LDA gives monoclinic ordered Mg<sub>0.5</sub>Hg<sub>0.5</sub>SnTe<sub>2</sub> (P2/m, No. 10) (remark: doubtful: it includes the strain energy of another functional's geometry) an E<sub>f</sub> of -0.3 eV/atom.

r2SCAN gives trigonal magnesium lead selenide (MgPb<sub>2</sub>Se<sub>3</sub>) (P-3m1, No. 164) a min. optical phonon freq. at Γ (imag. as negative) of 46.44 1/cm.

rev-vdW-DF2 predicts that tetragonal hafnium telluride (HfTe) (P4/nmm, No. 129) has a calculated energy band gap of 0.0 eV.

LDA gives orthorhombic intermetallic PtLi<sub>3</sub> (Pmmm, No. 47) an average DOS within approximately ±0.2 eV of the Fermi level of 0.318 states/eV per atom and a mean magnitude of the group velocity on the Fermi surface of 6.597 10⁵ m/s.

HSE06 predicts that cubic manganese hexafluorotitanate (Fm-3m, No. 225) (-1% uniaxial strain along [111]) has a calculated energy band gap of 4.0 eV.

HSE06 gives orthorhombic Hf<sub>2</sub>N<sub>2</sub>Te (Immm, No. 71) a calculated energy band gap of 1.5 eV.

PBEsol gives KAs4O6Cl (P6/mmm) (remark: without LO-TO splitting) an ω<sub>max</sub>(Γ) of 795 1/cm.

PBEsol gives tetragonal barium platinum arsenide (BaPt<sub>2</sub>As) (I-42d, No. 122) (at 1.5 GPa) an average DOS within approximately ±0.2 eV of the Fermi level of 0.318 states/eV per atom.